Calculated properties

Crystal  Symmetry  Case  Method  Remark  Result
HfZrO4 (hafnium zirconium oxide)  P-1, No. 2  F incorporated on the O sublattice, ordered alloy, 2i site coordinated by 1 Hf, 2 Zr and 1 O, mean distance 2.20 Å  DFT-r2SCAN  -  unpaired electrons (charge +1) 0.0; unpaired electrons (charge 0) 1
cubic Y2O3  Ia-3  interstitial W  DFT-r2SCAN  the spin is unsure; a lower state may be missing  unpaired electrons (charge 0) 0.0; local moment on the W atom (charge +5, in its PAW sphere) 0.71 μB; local moment on the W atom (charge +4, in its PAW sphere) 1.41 μB; local moment on the W atom (charge +3, in its PAW sphere) 2.20 μB; local moment on the W atom (charge +2, in its PAW sphere) 1.48 μB; local moment on the W atom (charge +1, in its PAW sphere) 0.70 μB
ScAl7N8 (scandium aluminum nitride)  Cm, No. 8  Zr incorporated on the Sc sublattice, alloy with ordered site occupancies  DFT-r2SCAN  -  unpaired electrons (charge +1) 0.0; unpaired electrons (charge 0) 1
wurtzite InN  P63mc  As on N's site  DFT-r2SCAN  -  unpaired electrons (charge +1) 1; unpaired electrons (charge 0) 0.0; local moment on the As atom (charge +1, in its PAW sphere) 0.15 μB
HfO2  P42/nmc  Cr on Hf's site  DFT-r2SCAN  -  unpaired electrons (charge +2) 0.0; unpaired electrons (charge +1) 1; unpaired electrons (charge 0) 2; unpaired electrons (charge -1) 3; unpaired electrons (charge -2) 4
Ge4Se3S  P-1  Hf on Ge's site, an ordered alloy, on the 2i site with 1 S + 2 Se neighbours at a mean 2.53 Å  r²SCAN+rVV10  a lower state may be missing; the spin is unsure  unpaired electrons (charge +2) 0.0; unpaired electrons (charge +1) 1; unpaired electrons (charge 0) 2; local moment on the Hf atom (charge +1, in its PAW sphere) 0.40 μB
2H-MoSe2  P63/mmc  interstitial B  r²SCAN+rVV10  the spin is unsure; a lower state may be missing  unpaired electrons (charge +1) 0.0; unpaired electrons (charge 0) 1; unpaired electrons (charge -1) 0.0; local moment on the B atom (charge 0, in its PAW sphere) 0.04 μB
Ta3N5 (tantalum nitride)  Cmcm, No. 63  P incorporated on the Ta sublattice, 8f position, CN = 6 (N), average neighbour distance 2.09 Å  DFT-r2SCAN  -  unpaired electrons (charge +4) 0.0; unpaired electrons (charge +3) 1; unpaired electrons (charge +2) 0.0; unpaired electrons (charge 0) 0.0
AlN (aluminum nitride)  -  Ta interstitial  DFT-r2SCAN  the spin is unsure; a lower state may be missing; the guest may have taken a host atom's site  unpaired electrons (charge +4) 1; local moment on the Ta atom (charge +4, in its PAW sphere) 0.40 μB
ZnInGaO4 (zinc indium gallium oxide)  R3m, No. 160  Be incorporated on the Ga sublattice  DFT-r2SCAN  -  unpaired electrons (charge +1) 0.0; unpaired electrons (charge 0) 1; unpaired electrons (charge -1) 0.0
wurtzite CdS  -  Cu incorporated on the Cd sublattice  r²SCAN+rVV10  -  unpaired electrons (charge 0) 1; unpaired electrons (charge -1) 0.0
sinoite (Si2ON2)  -  Sc incorporated on the Si sublattice  DFT-r2SCAN  -  unpaired electrons (charge 0) 1; unpaired electrons (charge -1) 0.0; unpaired electrons (charge -3) 0.0
2H-MoS2  P63/mmc  Pb on Mo's site  r²SCAN+rVV10  the spin is unsure  unpaired electrons (charge -1) 1; unpaired electrons (charge -2) 0.0; local moment on the Pb atom (charge -1, in its PAW sphere) 0.02 μB
hexagonal La2O3  P-3m1, No. 164  Cu interstitial  DFT-r2SCAN  the spin is unsure; a lower state may be missing  unpaired electrons (charge +3) 0.0; unpaired electrons (charge +2) 1; unpaired electrons (charge +1) 0.0; unpaired electrons (charge -1) 0.0; local moment on the Cu atom (charge +2, in its PAW sphere) 0.48 μB
beta-SiC  -  Ar interstitial  DFT-r2SCAN  the spin is unsure; a lower state may be missing  unpaired electrons (charge +2) 0.0; unpaired electrons (charge +1) 1; unpaired electrons (charge 0) 0.0; local moment on the Ar atom (charge +1, in its PAW sphere) 0.00 μB
α-Al2O3  R-3c, No. 167  W interstitial  DFT-r2SCAN  the spin is unsure; a lower state may be missing  unpaired electrons (charge +6) 0.0; unpaired electrons (charge +2) 2; unpaired electrons (charge +1) 1; unpaired electrons (charge 0) 0.0; unpaired electrons (charge -2) 0.0; local moment on the W atom (charge +2, in its PAW sphere) 1.66 μB